Simulation summary

1. In2Al2AsSb3 (R3m): r2SCAN (remark: without LO-TO splitting) highest zone-center phonon 346 cm-1
2. Zn5S2Se2Te (R3m), +3% biaxial strain in the (10-10) plane, other dimensions held: r2SCAN (remark: without LO-TO splitting) highest zone-center phonon 305 cm-1
3. InGa3Al2Sb6 (P3m1, No. 156): PET-OMat-S (machine-learned potential) (remark: without LO-TO splitting) highest zone-center phonon 306 cm-1
4. TiMo3 (P4/mmm, No. 123): PBEsol (remark: without LO-TO splitting) highest zone-center phonon 303 cm-1
5. PdAu5 (Cmmm, No. 65): EAM (force field) (remark: without LO-TO splitting) highest zone-center phonon 140 cm-1
6. AgCuF6 (R-3, No. 148), (11-20) in-plane biaxial strain of +2.4%, no out-of-plane cell relaxation: HSE06 (remark: without LO-TO splitting) highest zone-center phonon 546 cm-1
7. ScCuS2 (P-421m, No. 113): GAM (remark: without LO-TO splitting) highest zone-center phonon 335 cm-1
8. ordered Ga0.8In0.2As (I-4m2, No. 119): PBEsol (remark: without LO-TO splitting) highest zone-center phonon 268 cm-1
9. CsMg4SbBi2 (P4/mmm, No. 123): r2SCAN+D3(BJ)-ATM (remark: without LO-TO splitting) highest zone-center phonon 271 cm-1
10. Cs3TaSeTe3 (R3m, No. 160): PBEsol (remark: without LO-TO splitting) highest zone-center phonon 283 cm-1
11. Li3LaSb2 (P-3m1): HSE06 (remark: without LO-TO splitting) highest zone-center phonon 373 cm-1
12. Ca2O2Cl3 (C2/m, No. 12), -3% [100] uniaxial strain: PBEsol (remark: without LO-TO splitting) highest zone-center phonon 1143 cm-1
13. La2Mn2O3Te2 (I4/mmm, No. 139): MACE-MPA-0 (machine-learned potential) (remark: without LO-TO splitting) highest zone-center phonon 434 cm-1
14. WCoRu (Imm2): PBEsol (remark: without LO-TO splitting) highest zone-center phonon 209 cm-1
15. TiPtS2Se2 (P-3m1), at 3 GPa: BEEF-vdW (remark: without LO-TO splitting) highest zone-center phonon 329 cm-1
16. CsScO2 (R-3m, No. 166): SG4 (remark: without LO-TO splitting) highest zone-center phonon 494 cm-1